We ran PBEsol on a thin (100)-oriented layer of Rb2MgHF3 (t_film ≈ 10 Å, surface ∥ parent {100}_tet, Cs replacing the outermost Rb) and found that its thickness between the outermost atoms is 8.425 angstrom and its distance from a substituted site to the nearest host atom in the film is 2.802 angstrom.

When a zinc-for-magnesium substitution in CaMgIn (I4/mmm) (sublattice concentration 1/10) is calculated with HSE06, the energy of substitution is 0.2 eV.

When La2Mn3RhP4 (P-4m2) is calculated with PBEsol+DMFT, the largest lasting magnetic moment of any d shell in the paramagnetic regime is 0.600 μ_B and the maximum equal-time d-shell moment is 1.990 μ_B.

When the (010) facet of Ca2AlGeAs (P2_1/m) (16.9 Å thick film) is calculated with HSE06, the mean nearest-neighbour (NN) spacing is 2.669 angstrom, the geometric slab thickness excluding atomic radii is 15.30 angstrom and the smallest interatomic separation is 2.384 angstrom.

We ran HSE06 on a tellurium-for-selenium substitution in Co2AuSe4 (I4_1/amd) (sublattice concentration 1/16) and found that its mean density of states in a window of roughly ±0.4 eV centred on EF is 0.281 states/eV per atom.

We ran PBEsol on the (010) facet of La3Zn2Sn2 (Immm) (9.0 Å thick film) and found that its surface energy per unit area is 1.1 J/m^2.

We ran HSE06 on AgCoTe2 (R-3m) and found that its mean density of states in a window of roughly ±0.4 eV centred on EF is 0.180 states/eV per atom.

We ran LDA on the (110) facet of HfCu2In (Fm-3m) (4.5 Å thick film) and found that its work function Φ is 4.4 eV.

We ran PBEsol on a silicon-for-germanium substitution in Mn2Ge (P6_3/mmc) (sublattice concentration 1/12) and found that its energy of substitution is -0.7 eV.

When LaNb2Al4 (I4/mmm) is calculated with r²SCAN, the unit cell dimension a is 7.048 angstrom and the unit-cell parameter c is 5.469 angstrom.

When a neutral palladium monovacancy in Mn3Pd4Zn (I4/mmm) (32-atom supercell) is calculated with PBEsol, the mean density of states in a window of roughly ±0.4 eV centred on EF is 0.406 states/eV per atom, the net magnetic moment of the simulation cell (spin only) is 0.024 μ_B and the largest local spin magnetic moment μ_spin is 3.918 μ_B.

When the (100) facet of Fe8Co2Si (C2/m) (6.9 Å thick film) is calculated with PBEsol+DMFT, the largest lasting magnetic moment of any d shell in the paramagnetic regime is 2.439 μ_B and the maximum equal-time d-shell moment is 2.696 μ_B.

When Ti8NiIrCo2 (I4/mmm) is calculated with r²SCAN, the net magnetization is 0.1 μB per atom.

When hexagonal ZrO (P-62m) is calculated with HSE06 (remark: doubtful: the average over energy may be far from the value at the Fermi level itself, and can even change the other way), the mean density of states in a window of roughly ±0.4 eV centred on EF is 0.024 states/eV per atom.

We ran PBEsol on a tantalum-for-titanium substitution in Mg2TiGa (P4/mmm) (sublattice concentration 1/8) and found that its mean density of states in a window of roughly ±0.4 eV centred on EF is 0.536 states/eV per atom.

We ran PET-OMAD-S (machine-learned potential) on a strontium-for-calcium substitution in CaMgNiGe2 (I-4m2) (sublattice concentration 1/5) and found that its energy of substitution is 0.1 eV.